Calculated properties

When bilayer 3R-WSe₂ with stacking sequence AbA-BcB from bottom to top (under a normal load of 2 GPa, stacking sequence read from the bottom, uppercase = anion) is calculated with optB86b-vdW (remark: not checked against measurements), the electrostatic potential offset between vacuum plateaus (top minus bottom) is -76.6 mV, the interlayer shear phonon frequency with the layers treated as rigid is 19.5 cm⁻¹, the layer-breathing mode (LBM) frequency for rigid layers is 34.1 cm⁻¹, the energy spacing between the highest and second-highest valence bands at K is 91 meV and the ⟨φ⟩_top − ⟨φ⟩_bottom (layer averages of the electrostatic potential at the atoms) is -73.8 mV.

When a bilayer of WSSe (S-W-Se from the bottom) on MoSSe (S-Mo-Se from the bottom) in AbA AcA stacking (stacking written from the bottom layer up, anion sites capitalized, lattice mismatch fully accommodated by strain) is calculated with optB86b-vdW (remark: not checked against measurements), the electrostatic potential offset between vacuum plateaus (top minus bottom) is 1442.4 mV.

When two-layer SnSe₂ with antiparallel alignment and atomic planes ordered AbC AcB from bottom to top (under a normal load of 8 GPa, stacking sequence read from the bottom, uppercase = anion) is calculated with optB86b-vdW (remark: not checked against measurements), the electrostatic potential offset between vacuum plateaus (top minus bottom) is 72.5 mV, the interlayer shear phonon frequency with the layers treated as rigid is 36.2 cm⁻¹, the layer-breathing mode (LBM) frequency for rigid layers is 61.3 cm⁻¹ and the ⟨φ⟩_top − ⟨φ⟩_bottom (layer averages of the electrostatic potential at the atoms) is 79.6 mV.

We ran optB86b-vdW on an anti-aligned HfS₂-on-ZrS₂ bilayer in the AbC AcB registry (stacking written from the bottom layer up, anion sites capitalized, lattice mismatch fully accommodated by strain) (remark: not checked against measurements) and found that its electrostatic potential offset between vacuum plateaus (top minus bottom) is 69.2 mV, its interlayer shear phonon frequency with the layers treated as rigid is 15.4 cm⁻¹ and its layer-breathing mode (LBM) frequency for rigid layers is 35.7 cm⁻¹.

We ran r²SCAN+rVV10 on a bilayer of α-In2Se3-type Ga2Se3 (fourfold side down) in AbBcA BaAcB stacking (bottom-up stacking notation, uppercase anions) (remark: not checked against measurements) and found that its electrostatic potential offset between vacuum plateaus (top minus bottom) is -2470.4 mV and its interlayer electron transfer (bottom to top) is -2.54 ×10¹² cm⁻².

We ran HSE06-D3(BJ) on r²SCAN+rVV10 geometries on a 3-layer stack of MoSi2N4 in AbBcBbA BaAcAaB AbBcBbA stacking (sites lettered from the bottom, anions in capitals) (remark: not checked against measurements) and found that its electrostatic potential offset between vacuum plateaus (top minus bottom) is 0.0 mV and its out-of-plane 2D polarization (positive upward) is 0.000 pC/m.

When a bilayer of MoSSe (S-Mo-Se from the bottom) on WSe2 midway between AbA BcB and AbA CaC stacking (sites lettered from the bottom, anions in capitals, strained to a common lattice) is calculated with optB86b-vdW (remark: not checked against measurements), the electrostatic potential offset between vacuum plateaus (top minus bottom) is 610.8 mV.

When a parallel bilayer of GaSe-type AlS on H-MoTe2 in AbA AbbA stacking (stacking written from the bottom layer up, anion sites capitalized, lattice mismatch fully accommodated by strain) is calculated with HSE06-D3(BJ) on r²SCAN+rVV10 geometries (remark: not checked against measurements), the electrostatic potential offset between vacuum plateaus (top minus bottom) is 35.4 mV.

We ran rev-vdW-DF2 on an antiparallel bilayer of ZrS2 on GaSe in AbbA AcB stacking (sites lettered from the bottom, anions in capitals, strained to a common lattice) (remark: not checked against measurements) and found that its electrostatic potential offset between vacuum plateaus (top minus bottom) is -164.6 mV.

When two-layer PtS₂ with antiparallel alignment and atomic planes ordered AbC AcB from bottom to top (under a normal load of 4 GPa, stacking sequence read from the bottom, uppercase = anion) is calculated with rev-vdW-DF2 (remark: not checked against measurements), the electrostatic potential offset between vacuum plateaus (top minus bottom) is 156.6 mV, the interlayer shear phonon frequency with the layers treated as rigid is 29.7 cm⁻¹, the layer-breathing mode (LBM) frequency for rigid layers is 50.2 cm⁻¹ and the ⟨φ⟩_top − ⟨φ⟩_bottom (layer averages of the electrostatic potential at the atoms) is 143.2 mV.

When an antiparallel bilayer of HfSe2 in AbC AcB stacking (under a vertical pressure of 1 GPa, sites lettered from the bottom, anions in capitals) is calculated with optB86b-vdW (remark: not checked against measurements), the electrostatic potential offset between vacuum plateaus (top minus bottom) is 91.1 mV, the interlayer shear phonon frequency with the layers treated as rigid is 14.2 cm⁻¹, the layer-breathing mode (LBM) frequency for rigid layers is 33.0 cm⁻¹ and the ⟨φ⟩_top − ⟨φ⟩_bottom (layer averages of the electrostatic potential at the atoms) is 76.2 mV.

We ran HSE06-D3(BJ) on r²SCAN+rVV10 geometries on a bilayer of α-In2Se3 (fourfold side up) on α-In2Se3 (fourfold side down) in AbBcA BaCcB stacking (at +4% biaxial strain, sites lettered from the bottom, anions in capitals) (remark: not checked against measurements) and found that its electrostatic potential offset between vacuum plateaus (top minus bottom) is 4.0 mV.

We ran rev-vdW-DF2 on a bilayer of MoSSe (S-Mo-Se from the bottom) on MoSe2 in AbA CbC stacking (sites lettered from the bottom, anions in capitals, strained to a common lattice) (remark: not checked against measurements) and found that its electrostatic potential offset between vacuum plateaus (top minus bottom) is 607.6 mV, its interlayer shear phonon frequency with the layers treated as rigid is 15.2 cm⁻¹ and its layer-breathing mode (LBM) frequency for rigid layers is 28.9 cm⁻¹.

We ran HSE06-D3(BJ) on r²SCAN+rVV10 geometries on a parallel bilayer of PtS2 on GaS in AbbA CaB stacking (sites lettered from the bottom, anions in capitals, strained to a common lattice) (remark: not checked against measurements) and found that its electrostatic potential offset between vacuum plateaus (top minus bottom) is -55.4 mV.

We ran optB86b-vdW on an anti-aligned PtSe₂-on-HfSe₂ bilayer in the AbC BaC registry (stacking written from the bottom layer up, anion sites capitalized, lattice mismatch fully accommodated by strain) (remark: not checked against measurements) and found that its electrostatic potential offset between vacuum plateaus (top minus bottom) is -190.1 mV, its interlayer shear phonon frequency with the layers treated as rigid is 11.7 cm⁻¹ and its layer-breathing mode (LBM) frequency for rigid layers is 25.2 cm⁻¹.

When two-layer PtSe₂ with antiparallel alignment and atomic planes ordered AbC AcB from bottom to top (biaxial strain of -2%, stacking sequence read from the bottom up, capital letters denote anions) is calculated with rev-vdW-DF2 (remark: not checked against measurements), the electrostatic potential offset between vacuum plateaus (top minus bottom) is 81.0 mV, the interlayer shear phonon frequency with the layers treated as rigid is 17.5 cm⁻¹, the layer-breathing mode (LBM) frequency for rigid layers is 25.7 cm⁻¹ and the ⟨φ⟩_top − ⟨φ⟩_bottom (layer averages of the electrostatic potential at the atoms) is 68.8 mV.

We ran rev-vdW-DF2 on an H-type WSe₂/MoSe₂ heterobilayer with AbA/CbC stacking (bottom/top) (stacking written from the bottom layer up, anion sites capitalized, lattice mismatch fully accommodated by strain) (remark: not checked against measurements) and found that its electrostatic potential offset between vacuum plateaus (top minus bottom) is -38.8 mV, its interlayer shear phonon frequency with the layers treated as rigid is 11.4 cm⁻¹ and its layer-breathing mode (LBM) frequency for rigid layers is 25.1 cm⁻¹.

When the AbbA CbA structure of the antiparallel (AP) bilayer with HfSe₂ above GaSe (stacking written from the bottom layer up, anion sites capitalized, lattice mismatch fully accommodated by strain) is calculated with optB86b-vdW (remark: not checked against measurements), the electrostatic potential offset between vacuum plateaus (top minus bottom) is -46.5 mV, the interlayer shear phonon frequency with the layers treated as rigid is 14.9 cm⁻¹ and the layer-breathing mode (LBM) frequency for rigid layers is 26.4 cm⁻¹.

We ran optB86b-vdW on an anti-aligned PtSe₂-on-SnS₂ bilayer in the AbC BaC registry (stacking written from the bottom layer up, anion sites capitalized, lattice mismatch fully accommodated by strain) (remark: not checked against measurements) and found that its electrostatic potential offset between vacuum plateaus (top minus bottom) is -99.5 mV, its interlayer shear phonon frequency with the layers treated as rigid is 16.6 cm⁻¹ and its layer-breathing mode (LBM) frequency for rigid layers is 27.0 cm⁻¹.

When bilayer InSe (parallel, AbbA BccB stacking) (biaxial strain of -1%, stacking sequence read from the bottom up, capital letters denote anions) is calculated with optB86b-vdW (remark: not checked against measurements), the electrostatic potential offset between vacuum plateaus (top minus bottom) is -13.5 mV, the interlayer shear phonon frequency with the layers treated as rigid is 12.8 cm⁻¹, the layer-breathing mode (LBM) frequency for rigid layers is 23.1 cm⁻¹ and the ⟨φ⟩_top − ⟨φ⟩_bottom (layer averages of the electrostatic potential at the atoms) is -13.1 mV.

When bilayer 3R-MoSe₂ with stacking sequence AbA-BcB from bottom to top (biaxial strain of -4%, stacking sequence read from the bottom up, capital letters denote anions) is calculated with HSE06-D3(BJ) on r²SCAN+rVV10 geometries (remark: not checked against measurements), the electrostatic potential offset between vacuum plateaus (top minus bottom) is -33.2 mV.

When a parallel bilayer of MoS2 in AbA BcB stacking (at +4% biaxial strain, sites lettered from the bottom, anions in capitals) is calculated with HSE06-D3(BJ) on r²SCAN+rVV10 geometries (remark: not checked against measurements), the electrostatic potential offset between vacuum plateaus (top minus bottom) is -60.9 mV.

We ran HSE06-D3(BJ) on r²SCAN+rVV10 geometries on an antiparallel bilayer of SnSe2 on GaSe midway between AbbA BaC and AbbA CbA stacking (stacking written from the bottom layer up, anion sites capitalized, lattice mismatch fully accommodated by strain) (remark: not checked against measurements) and found that its electrostatic potential offset between vacuum plateaus (top minus bottom) is -33.9 mV.

When an anti-aligned SnSe₂-on-ZrSe₂ bilayer in the AbC BaC registry (stacking written from the bottom layer up, anion sites capitalized, lattice mismatch fully accommodated by strain) is calculated with rev-vdW-DF2 (remark: not checked against measurements), the electrostatic potential offset between vacuum plateaus (top minus bottom) is -63.4 mV, the interlayer shear phonon frequency with the layers treated as rigid is 11.8 cm⁻¹ and the layer-breathing mode (LBM) frequency for rigid layers is 29.1 cm⁻¹.

When a bilayer van der Waals heterostructure of MgCl₂ on H-MoTe₂ in the antiparallel AbA AcB configuration (stacking written from the bottom layer up, anion sites capitalized, lattice mismatch fully accommodated by strain) is calculated with rev-vdW-DF2 (remark: not checked against measurements), the electrostatic potential offset between vacuum plateaus (top minus bottom) is 104.2 mV.

When a parallel bilayer of WSi2N4 on MoSi2N4 in AbBcBbA CaAbAaC stacking (stacking written from the bottom layer up, anion sites capitalized, lattice mismatch fully accommodated by strain) is calculated with rev-vdW-DF2 (remark: not checked against measurements), the electrostatic potential offset between vacuum plateaus (top minus bottom) is -136.5 mV, the interlayer shear phonon frequency with the layers treated as rigid is 16.3 cm⁻¹ and the layer-breathing mode (LBM) frequency for rigid layers is 30.0 cm⁻¹.

When an antiparallel ZrSe₂/GaSe heterobilayer with AbbA BaC stacking (ZrSe₂ on top) (stacking written from the bottom layer up, anion sites capitalized, lattice mismatch fully accommodated by strain) is calculated with rev-vdW-DF2 (remark: not checked against measurements), the electrostatic potential offset between vacuum plateaus (top minus bottom) is -39.3 mV, the interlayer shear phonon frequency with the layers treated as rigid is 10.9 cm⁻¹ and the layer-breathing mode (LBM) frequency for rigid layers is 28.2 cm⁻¹.

We ran HSE06-D3(BJ) on r²SCAN+rVV10 geometries on an antiparallel bilayer of SnS2 on GaS in AbbA BaC stacking (sites lettered from the bottom, anions in capitals, strained to a common lattice) (remark: not checked against measurements) and found that its electrostatic potential offset between vacuum plateaus (top minus bottom) is -13.0 mV.

When 2L Ga₂S₃ (α-In₂Se₃ type, fourfold sides inward, AcBbA BcCaB) (bottom-up stacking notation, uppercase anions) is calculated with rev-vdW-DF2 (remark: not checked against measurements), the electrostatic potential offset between vacuum plateaus (top minus bottom) is -12.3 mV, the interlayer shear phonon frequency with the layers treated as rigid is 15.4 cm⁻¹, the layer-breathing mode (LBM) frequency for rigid layers is 28.7 cm⁻¹ and the ⟨φ⟩_top − ⟨φ⟩_bottom (layer averages of the electrostatic potential at the atoms) is -13.0 mV.

We ran HSE06-D3(BJ) on r²SCAN+rVV10 geometries on a 3-layer stack of BN in Ab Bc Ab stacking (bottom-up stacking notation, uppercase anions) (remark: not checked against measurements) and found that its electrostatic potential offset between vacuum plateaus (top minus bottom) is 0.0 mV and its out-of-plane 2D polarization (positive upward) is 0.000 pC/m.

We ran HSE06-D3(BJ) on r²SCAN+rVV10 geometries on an antiparallel bilayer of H-WTe2 on H-MoTe2 in AbA AcA stacking (stacking written from the bottom layer up, anion sites capitalized, lattice mismatch fully accommodated by strain) (remark: not checked against measurements) and found that its electrostatic potential offset between vacuum plateaus (top minus bottom) is 13.1 mV.

When an R-type WSi₂N₄ bilayer with AbBcBbA BcCaCcB stacking (bottom-up stacking notation, uppercase anions) is calculated with optB86b-vdW (remark: not checked against measurements), the electrostatic potential offset between vacuum plateaus (top minus bottom) is 141.0 mV, the interlayer shear phonon frequency with the layers treated as rigid is 15.0 cm⁻¹, the layer-breathing mode (LBM) frequency for rigid layers is 27.5 cm⁻¹ and the ⟨φ⟩_top − ⟨φ⟩_bottom (layer averages of the electrostatic potential at the atoms) is 137.4 mV.